Relaxed structures from a DFT study of atomic O adsorbed on Mo(110) precovered with 6.2 I per nm²

They can include metastable forms and reference structures, such as a clean host or a free molecule. Learned potentials proposed many of the starting structures, and made any amorphous part.

A slab (I7Mo64O), relaxed in rev-vdW-DF2 with the first 32 atoms held:
72
Lattice="10.9074 0 0 -3.6358 10.2836 0 0 0 22.5" pbc="T T F"
Mo 0 0 6
Mo 2.727 0 6
Mo 5.454 0 6
Mo 8.181 0 6
Mo -0.909 2.571 6
Mo 1.818 2.571 6
Mo 4.545 2.571 6
Mo 7.272 2.571 6
Mo -1.818 5.142 6
Mo 0.909 5.142 6
Mo 3.636 5.142 6
Mo 6.363 5.142 6
Mo -2.727 7.713 6
Mo 0 7.713 6
Mo 2.727 7.713 6
Mo 5.454 7.713 6
Mo 0.909 1.285 8.226
Mo 3.636 1.285 8.226
Mo 6.363 1.285 8.226
Mo 9.089 1.285 8.226
Mo 0 3.856 8.226
Mo 2.727 3.856 8.226
Mo 5.454 3.856 8.226
Mo 8.181 3.856 8.226
Mo -0.909 6.427 8.226
Mo 1.818 6.427 8.226
Mo 4.545 6.427 8.226
Mo 7.272 6.427 8.226
Mo -1.818 8.998 8.226
Mo 0.909 8.998 8.226
Mo 3.636 8.998 8.226
Mo 6.363 8.998 8.226
Mo 5.427 0.012 10.428
Mo 3.652 5.13 10.444
Mo 9.07 5.163 10.428
Mo -3.607 10.263 10.445
Mo 2.723 0.003 10.465
Mo 8.19 0.004 10.48
Mo 1.807 2.578 10.466
Mo 4.533 2.568 10.461
Mo 7.273 2.57 10.452
Mo 9.998 2.561 10.48
Mo 0.908 5.138 10.48
Mo 6.362 5.154 10.461
Mo 0.013 7.704 10.467
Mo 2.73 7.715 10.48
Mo 5.443 7.721 10.466
Mo 8.177 7.715 10.465
Mo 5.423 3.878 12.513
Mo 1.895 6.373 12.55
Mo -1.773 8.967 12.544
Mo 9.147 1.245 12.578
Mo 3.614 1.311 12.564
Mo -0.1 3.909 12.551
Mo 7.24 6.44 12.564
Mo 3.552 9.075 12.551
Mo 6.383 1.283 12.729
Mo 8.19 3.838 12.729
Mo -0.944 6.406 12.75
Mo 0.892 1.281 12.757
Mo 2.717 3.847 12.768
Mo 4.55 6.439 12.768
Mo 0.918 9.038 12.75
Mo 6.361 9.016 12.757
O 7.866 2.151 13.867
I 4.773 0.672 15.025
I 0.918 3.144 14.988
I 4.441 4.573 15.006
I 8.229 5.56 15.025
I 0.795 7.151 14.952
I 4.613 8.37 14.988
I -2.752 9.659 15

A slab (I7Mo64O), relaxed in rev-vdW-DF2 with the first 32 atoms held:
72
Lattice="10.9074 0 0 -3.6358 10.2836 0 0 0 22.5" pbc="T T F"
Mo 0 0 6
Mo 2.727 0 6
Mo 5.454 0 6
Mo 8.181 0 6
Mo -0.909 2.571 6
Mo 1.818 2.571 6
Mo 4.545 2.571 6
Mo 7.272 2.571 6
Mo -1.818 5.142 6
Mo 0.909 5.142 6
Mo 3.636 5.142 6
Mo 6.363 5.142 6
Mo -2.727 7.713 6
Mo 0 7.713 6
Mo 2.727 7.713 6
Mo 5.454 7.713 6
Mo 0.909 1.285 8.226
Mo 3.636 1.285 8.226
Mo 6.363 1.285 8.226
Mo 9.089 1.285 8.226
Mo 0 3.856 8.226
Mo 2.727 3.856 8.226
Mo 5.454 3.856 8.226
Mo 8.181 3.856 8.226
Mo -0.909 6.427 8.226
Mo 1.818 6.427 8.226
Mo 4.545 6.427 8.226
Mo 7.272 6.427 8.226
Mo -1.818 8.998 8.226
Mo 0.909 8.998 8.226
Mo 3.636 8.998 8.226
Mo 6.363 8.998 8.226
Mo 2.741 0.004 10.421
Mo -0.911 2.577 10.447
Mo 7.276 2.586 10.445
Mo -2.724 7.715 10.434
Mo 0.002 7.697 10.435
Mo 10.899 0.008 10.482
Mo 1.809 2.569 10.481
Mo 4.523 2.571 10.475
Mo 3.632 5.144 10.461
Mo 6.368 5.133 10.466
Mo 9.088 5.136 10.471
Mo 0.892 5.155 10.456
Mo 2.726 7.709 10.462
Mo 5.447 7.727 10.49
Mo 1.818 10.272 10.455
Mo 4.539 10.279 10.466
Mo 6.303 1.342 12.525
Mo -0.94 6.461 12.542
Mo 0.87 9.028 12.549
Mo 0.989 1.238 12.575
Mo 8.214 3.801 12.582
Mo 2.67 3.921 12.554
Mo 4.579 6.396 12.563
Mo -1.81 8.999 12.625
Mo 6.393 8.975 12.613
Mo 9.046 1.303 12.695
Mo -0.031 3.848 12.745
Mo 5.432 3.864 12.748
Mo 7.265 6.442 12.723
Mo 1.837 6.452 12.729
Mo 3.63 1.309 12.761
Mo 3.596 9.001 12.799
O 5.075 9.924 13.839
I 5.456 0.009 14.881
I -0.211 1.99 14.983
I 3.526 3.142 15.033
I 7.125 4.537 14.999
I 0.119 5.763 14.982
I 7.815 8.309 15.013
I 3.699 7.056 15.074

A slab (I7Mo64), relaxed in rev-vdW-DF2 with the first 32 atoms held:
71
Lattice="10.9074 0 0 -3.6358 10.2836 0 0 0 22.5" pbc="T T F"
Mo 0 0 6
Mo 2.727 0 6
Mo 5.454 0 6
Mo 8.181 0 6
Mo -0.909 2.571 6
Mo 1.818 2.571 6
Mo 4.545 2.571 6
Mo 7.272 2.571 6
Mo -1.818 5.142 6
Mo 0.909 5.142 6
Mo 3.636 5.142 6
Mo 6.363 5.142 6
Mo -2.727 7.713 6
Mo 0 7.713 6
Mo 2.727 7.713 6
Mo 5.454 7.713 6
Mo 0.909 1.285 8.226
Mo 3.636 1.285 8.226
Mo 6.363 1.285 8.226
Mo 9.089 1.285 8.226
Mo 0 3.856 8.226
Mo 2.727 3.856 8.226
Mo 5.454 3.856 8.226
Mo 8.181 3.856 8.226
Mo -0.909 6.427 8.226
Mo 1.818 6.427 8.226
Mo 4.545 6.427 8.226
Mo 7.272 6.427 8.226
Mo -1.818 8.998 8.226
Mo 0.909 8.998 8.226
Mo 3.636 8.998 8.226
Mo 6.363 8.998 8.226
Mo 5.448 0.011 10.447
Mo 7.282 2.564 10.405
Mo 9.077 5.144 10.447
Mo 2.725 0.003 10.474
Mo 8.201 0.003 10.469
Mo 1.804 2.579 10.461
Mo 4.531 2.579 10.471
Mo 10.002 2.551 10.469
Mo 0.909 5.138 10.471
Mo 3.648 5.133 10.459
Mo 6.351 5.152 10.471
Mo 0.014 7.703 10.455
Mo 2.731 7.714 10.472
Mo 5.442 7.723 10.461
Mo 8.177 7.714 10.474
Mo -3.617 10.271 10.473
Mo 5.535 3.799 12.531
Mo 1.873 6.388 12.549
Mo 3.576 1.313 12.576
Mo 6.377 1.263 12.644
Mo 9.043 1.319 12.564
Mo 8.207 3.85 12.643
Mo -0.058 3.874 12.556
Mo 7.226 6.475 12.576
Mo -1.747 8.948 12.566
Mo 3.6 9.047 12.557
Mo -0.92 6.416 12.743
Mo 0.916 9.013 12.744
Mo 0.905 1.272 12.76
Mo 2.72 3.846 12.755
Mo 4.552 6.437 12.755
Mo 6.374 9.006 12.76
I 4.899 0.677 14.974
I 0.934 3.146 15.011
I 4.455 4.563 14.956
I 8.266 5.439 14.974
I 0.781 7.16 14.968
I 4.617 8.354 15.011
I -2.757 9.662 15.004
